Calculated properties

Crystal & Space group & Case & Functional & Remark & Result & experiment \\
\hline
InAl3P2Sb2 & Cm & +0.75% shear strain between [010] and [001] & PBEsol & - & computed band-gap energy 0.65 eV & - \\
rutile vanadium(IV) oxide & #136 & [110] axis strained uniaxially by +1% & PBEsol & without LO-TO splitting & top zone-centre optical mode 686 cm⁻¹ & unstrained VO2 (low-temperature phase, P21/c): highest zone-centre phonon = 710 cm⁻¹ (infrared-active, E perpendicular to a_m, infrared spectroscopy) \\
Cs1 K1 Rb2 Te2 & #164 & - & WC & - & effective mass of electrons 0.23 m_e & - \\
Ca1 Ga4 O7 & #15 & - & r2SCAN & - & static k value 10.1 & - \\
Sc2HfWO & P4/mmm & - & PBEsol & - & enthalpy of formation -1.07 eV atom⁻¹ & - \\
Al3 Ga1 N4 & #166 & under biaxial strain of -2% in the (0001) plane & r2SCAN & - & lattice strain perpendicular to the (0001) planes 0.402 % & - \\
Co1 V3 & #223 & - & PBEsol & - & electron-phonon coupling strength λ 0.292; electronic mean free path at T = 300 K 5.224 nm & - \\
Cu1 Ge1 Rh2 & #123 & - & r2SCAN & - & unit-cell parameter a 4.212 Å; cell parameter along the c axis 2.961 Å; mass per unit volume 10.81 g/cc; ⟨d_NN⟩ 2.574 Å & - \\
rock-salt lead monosulfide & - & under biaxial strain of -2% in the (111) plane & WC & - & strain energy 5.600 meV atom⁻¹; mean in-plane stress (negative in compression) -1.666 GPa & - \\
Cd3 Mg1 Se1 Te3 & #25 & [010] axis strained uniaxially by +2% & PBEsol & doubtful & static k value 10.8 & - \\
Sb4Se3 & R-3m & +1% uniaxial strain along [1-100] & rVV10 & without LO-TO splitting & top zone-centre optical mode 180 cm⁻¹ & - \\
Ti1 V3 & #225 & - & HSE06 & - & enthalpy of formation 0.12 eV atom⁻¹ & - \\
Ag1 Ba1 Ga1 Zn2 & #44 & 2 GPa & PBEsol & - & computed band-gap energy 0.00 eV & - \\
Cs1 K1 O4 Os1 & #82 & - & HISS+SOC & without LO-TO splitting & top zone-centre optical mode 955 cm⁻¹ & - \\
Bi1 Ca1 Na1 & #216 & - & HSE06 & - & effective mass of electrons 0.13 m_e & - \\
Ge1 Si1 & #4 & - & AM05 & - & computed band-gap energy 0.81 eV & Si0.5Ge0.5 (alloy, amorphous): optical gap = 1.45 eV (film, hydrogenated a-Si,Ge:H, about 50 at.% Ge, glow discharge, Tauc plot) \\
Cs3 Rb1 Te2 & #115 & 0.5 GPa & LDA & - & atomic volume 50.2 Å³ per atom & - \\
NaAlS2 & I-4m2 & - & WC & - & computed band-gap energy 2.34 eV & - \\
Mg4 O3 Se1 & #221 & - & r2SCAN & - & atomic volume 12.5 Å³ per atom & - \\
AuInTe2 & I-42d & - & MACE-MPA-0 (machine-learned potential) & without LO-TO splitting & top zone-centre optical mode 153 cm⁻¹ & - \\
ZrIn2Ga & I4/mmm & - & r2SCAN & - & atomic volume 20.6 Å³ per atom & - \\
Cu2 Zn1 Zr1 & #225 & - & LDA & - & mean density of states in a window of roughly ±0.2 eV centred on E_F 0.308 states/eV per atom; average Fermi velocity 5.746 10⁵ m/s & - \\
plumbic oxide (PbO2) & #12 & uniaxial ε_[010] = +3%, ε_⊥ = 0 & r2SCAN & - & mean density of states in a window of roughly ±0.2 eV centred on E_F 0.211 states/eV per atom; strain energy 8.934 meV atom⁻¹; longitudinal stress in uniaxial tension (+) or compression (−) 6.199 GPa & - \\
Br3 Cs3 I1 Rb1 & #38 & - & DD-PBE0 & - & computed band-gap energy 6.79 eV & - \\